DFT results

RhNiCu (I4mm, tetragonal), (001) plane strained biaxially by +1%; DFT (PBE) (remark: doubtful); ⟨σ_∥⟩ (tension positive): 1.396 GPa